According to r²SCAN, InCuMgTe₃ (Cm, No. 8) has an average distance from Te to its 4 nearest neighbors of 2.741 Å.

According to WC, CuTi₃ (P4/mmm, No. 123) (remark: doubtful: it includes the strain energy of another functional's geometry) has a formation enthalpy of -0.06 eV/atom.

At the r²SCAN level, GaHgCuTe₃ (Cm, No. 8) shows a formation enthalpy of -0.28 eV/atom.

At the r²SCAN level, Au₄K₄SeS₃ (Pm, No. 6) shows an average volume per atom of 31.6 Å3/atom.